Simulation summary

r2SCAN+rVV10 gives ThHBr [#166] a depth of a free layer's highest filled level below the vacuum's of 4.16 eV, a step in the vacuum level across a free layer of 0.00 eV, a theoretical excess of a free layer's band gap over the crystal's of 0.00 eV, a net moment of a free layer of 0 μB per nm² and an exfoliation energy of 17.3 meV/Å².
r2SCAN+rVV10 gives HfSCl [Pmmn] a depth of a free layer's highest filled level below the vacuum's of 4.78 eV, a step in the vacuum level across a free layer of 0.00 eV, a theoretical excess of a free layer's band gap over the crystal's of 0.00 eV, a net moment of a free layer of 0 μB per nm² and an exfoliation energy of 17.8 meV/Å².
vdW-DF-cx gives ZrTe3 [P21/m] a depth of a free layer's highest filled level below the vacuum's of 5.01 eV, a step in the vacuum level across a free layer of 0.00 eV, a theoretical excess of a free layer's band gap over the crystal's of 0.00 eV, a net moment of a free layer of 0 μB per nm² and an exfoliation energy of 27.7 meV/Å².
r2SCAN+D4 predicts that Ag2PtI6 [#162] has a depth of a free layer's highest filled level below the vacuum's of 5.82 eV, a net moment of a free layer of 0 μB per nm², a theoretical excess of a free layer's least direct gap over its band gap of 0.01 eV, a theoretical excess of a free layer's band gap over the crystal's of 0.26 eV and a step in the vacuum level across a free layer of 0.00 eV.
r2SCAN+rVV10 predicts that LaCCl [#12] has a depth of a free layer's highest filled level below the vacuum's of 4.58 eV, a step in the vacuum level across a free layer of 0.00 eV, a theoretical excess of a free layer's band gap over the crystal's of 0.00 eV, a net moment of a free layer of 0 μB per nm² and an exfoliation energy of 13.3 meV/Å².
r2SCAN+rVV10 gives Th2IrCl2 [#164] a depth of a free layer's highest filled level below the vacuum's of 4.31 eV, a step in the vacuum level across a free layer of 0.00 eV, a theoretical excess of a free layer's band gap over the crystal's of 0.00 eV, a net moment of a free layer of 0 μB per nm² and an exfoliation energy of 14.5 meV/Å².
r2SCAN+rVV10 gives Ta5C2PS2 [#156] a depth of a free layer's highest filled level below the vacuum's of 5.73 eV, a step in the vacuum level across a free layer of 0.57 eV, a theoretical excess of a free layer's band gap over the crystal's of 0.00 eV, a net moment of a free layer of 0 μB per nm² and an exfoliation energy of 27.0 meV/Å².